DFT results

Calculations on ScZnAlO4 (R3m) (-2.4% biaxial strain in the (0001) plane) with r2SCAN yield an electron effective mass of 0.45 m_e.
Calculations on Zn2Hg3S3Se2 (R3m) with revTPSS (remark: doubtful: the gap is so narrow that the bands may be inverted) yield an electron effective mass of 0.03 m_e.
Calculations on La2ScTaO7 (Cmmm) (on the lattice of La2LuTaO7) with r2SCAN yield an electron effective mass of 1.87 m_e.
Calculations on halite (NaCl) with PBE yield an electron effective mass of 0.40 m_e.
Calculations on Zr2SrBaO6 (Cmcm) with PBE yield an electron effective mass of 0.60 m_e.
Calculations on InScYN3 (I4mm) (-1% (100) biaxial strain) with WC (remark: doubtful) yield an electron effective mass of 0.27 m_e.
Calculations on W4Se5Te3 (P3m1) (biaxially strained by -3.6% in the (0001) plane, cell otherwise fixed) with PBE+D3(BJ) yield an electron effective mass of 0.37 m_e.
Calculations on TiLi4O4 (Cmcm) (sheared by +6.75% between the [001] and [010] axes) with LDA (remark: doubtful) yield an electron effective mass of 4.24 m_e.